First-principles data

We ran r2SCAN on orthorhombic CaPt3O6 in Cmmm, no. 65 and found that its magnetic moment per atom is 0.00 Bohr magnetons per atom.
When KAlF4 in P4/mbm is calculated with r²SCAN+rVV10, the magnetic moment per atom is 0.00 Bohr magnetons per atom.
We ran r2SCAN on MgZnO2 in I-42d and found that its magnetic moment per atom is 0.00 Bohr magnetons per atom.
We ran r2SCAN on rammelsbergite (NiAs2) in Pnnm and found that its magnetic moment per atom is 0.00 Bohr magnetons per atom.
When A15 niobium-germanium is calculated with r2SCAN (remark: the magnetic order is undecided), the magnetic moment per atom is 0.12 Bohr magnetons per atom.
We ran r2SCAN on monoclinic Pb2O(SeO4) in C2/m, no. 12 and found that its magnetic moment per atom is 0.00 Bohr magnetons per atom.
We ran HSE06 on monoclinic K2Nb3Br9 in C2/m, no. 12 and found that its magnetic moment per atom is 0.00 Bohr magnetons per atom.
When hexagonal Hf2Te3 in P6_3/mmc, no. 194 is calculated with r²SCAN+rVV10, the magnetic moment per atom is 0.00 Bohr magnetons per atom.
We ran HSE06 on tetragonal ordered Zr0.25Ti0.75SnO3 in I4mm, no. 107 and found that its magnetic moment per atom is 0.00 Bohr magnetons per atom.
When orthorhombic Er6Ni2Ga in Immm, no. 71 is calculated with r2SCAN (remark: 4f moments left out), the magnetic moment per atom is 0.00 Bohr magnetons per atom.
When monoclinic LuSbO4 in P2_1/c, no. 14 is calculated with r2SCAN, the magnetic moment per atom is 0.00 Bohr magnetons per atom.
When rhombohedral Sc5Hf3N8 in R-3m, no. 166 is calculated with r2SCAN, the magnetic moment per atom is 0.00 Bohr magnetons per atom.
When Sc2GeS in R-3m is calculated with r2SCAN, the magnetic moment per atom is 0.00 Bohr magnetons per atom.
When trigonal LiLa3Al2 in P-3m1, no. 164 is calculated with r2SCAN, the magnetic moment per atom is 0.00 Bohr magnetons per atom.
We ran r2SCAN on orthorhombic La2CuGa in Pmmn, no. 59 and found that its magnetic moment per atom is 0.00 Bohr magnetons per atom.
When orthorhombic Rb2Sn2O3 in Pnma, no. 62 is calculated with r²SCAN+rVV10, the magnetic moment per atom is 0.00 Bohr magnetons per atom.
When monoclinic Ba3IrAu in P2_1/m, no. 11 is calculated with optB86b-vdW, the magnetic moment per atom is 0.00 Bohr magnetons per atom.
When monoclinic palladium selenate (PdSeO4) in C2/c, no. 15 is calculated with HSE06, the magnetic moment per atom is 0.00 Bohr magnetons per atom.
When ErFeC2 in Amm2 is calculated with r2SCAN (remark: 4f moments left out), the magnetic moment per atom is 0.00 Bohr magnetons per atom.
We ran r2SCAN on orthorhombic CuRuO4 in Pnc2, no. 30 and found that its magnetic moment per atom is 0.00 Bohr magnetons per atom.
We ran r2SCAN on tetragonal Li3CdTl2 in P4/mmm, no. 123 and found that its magnetic moment per atom is 0.00 Bohr magnetons per atom.
We ran r2SCAN on tetragonal ZnInGaS4 in I-4, no. 82 and found that its magnetic moment per atom is 0.00 Bohr magnetons per atom.
We ran r2SCAN on orthorhombic calcium hafnate (CaHfO3) in Cmcm, no. 63 and found that its magnetic moment per atom is 0.00 Bohr magnetons per atom.
We ran r²SCAN+rVV10 on tetragonal BaLa2PdO5 in P4/mbm, no. 127 and found that its magnetic moment per atom is 0.00 Bohr magnetons per atom.